Calculated properties

compound	space group	theory	result
SrMo₂Ge₂C	P4/mmm, No. 123	r2SCAN	Sr-4d N(E_F) per eV per Sr atom 0.12; Mo-4d N(E_F) per eV per Mo atom 0.92; Ge-4s N(E_F) per eV per Ge atom 0.024; Ge-4p N(E_F) per eV per Ge atom 0.19; C-2p N(E_F) per eV per C atom 0.11
Hf₄IrGa₃ intermetallic	Pmm2, No. 25	r2SCAN	L* value 76; CIE 1976 a* coordinate 2; color parameter b* 4; C*_ab 5
Na₃Ag₂HP₄O₁₄	P1̄, No. 2	r2SCAN shifted to the HSE06 gap	real part of the refractive index at 589 nm with the electric field 33° off the a axis 1.60; refractive index n for 589 nm light polarised at 21° to the c axis 1.81; n (λ = 589 nm, E at 58° to b) 2.44
actinium iron technetium oxide AcFeTcO₆	P312, No. 149	r2SCAN+U shifted to the HSE06 gap	calculated absorption onset energy minus bandgap 0.00 eV; photon energy at which the direct absorption coefficient reaches 10 μm⁻¹ 1.42 eV; optical absorption coefficient for vertical transitions at a wavelength of 589 nm 1.3 per μm; ideal solar conversion efficiency of a 0.5 micron thick PV cell without phonon-assisted absorption 31.8 %
AgCO₂N₃	Pbcm, No. 57	HSE06	calculated band gap 4.0 eV
TlZrS₂Cl	P2₁/m, No. 11	r2SCAN+rVV10	EFG tensor eigenvalue V_zz for Cl 6.44 ×10²¹ V/m²; quadrupole asymmetry parameter for chlorine 0.11; magnitude of the Cl quadrupole coupling constant 12.7 MHz; highest ν_NQR(Cl) 6.37 MHz
Rb2Li2TiSe4	P42/mcm	r2SCAN+rVV10	ΔE(VB1–VB2) 0.38 eV
Bi12ZnO20	I23	r2SCAN	average Bader charge of Bi 1.91 e; average Bader charge of Zn 1.27 e; average Bader charge of O -1.21 e